Calculated properties

When Cr on Zr's site in monoclinic ZrO2 (P21/c) (charge +1, spin 1/2, about C1 symmetry, nucleus: Zr with 7 O at 2.03 to 2.30 Å, 3.13 Å from the atom with the most spin) is calculated with r2SCAN on HSE06 geometries (remark: not checked against measurements), the ⁹¹Zr quadrupole coupling constant CQ is -23.0 MHz.
We ran HSE06 on the W-Al pair (W_Hf–Al_Zr) in hafnium zirconate (Pc, monoclinic) (polar orthorhombic phase, Hf and Zr in alternate (001) planes, charge -2, spin 3/2, about C1 symmetry, nucleus: Zr with 7 O at 2.02 to 2.41 Å, 3.06 Å from the atom with the most spin) (remark: not checked against measurements) and found that its ⁹¹Zr quadrupole coupling constant CQ is 28.3 MHz and its ηQ is 0.20.